{"formula": "low-density amorphous InGaZnO4 (5.24 g/cm³)", "case": "O atom (bonded to 1 Ga and 2 Zn; 3.22 Å from the defect) at an O vacancy holding one H (charge -1; as H on metal; the missing O was bonded to 1 In, 1 Ga and 1 Zn; nearest metals In at 1.5 Å, Ga at 1.7 Å, Zn at 1.9 Å, Zn at 3.4 Å and Zn at 3.4 Å)", "xc": "DFT (r2SCAN)", "remark": "such values missed their lab check; a learned potential made the glass; metals trap two of the electrons, and in HSE06 such forms are almost never as stable as charge +1", "oxygen-17 quadrupolar coupling C_Q [MHz]": 3.97, "electric field gradient asymmetry parameter": 0.76}